Computed values

PET-OMat-S (machine-learned potential) run on cubic Ho1 Tl3 (Pm-3m), (111) face, 5.4 Å film finished: surface energy γ = 0.5 J m-2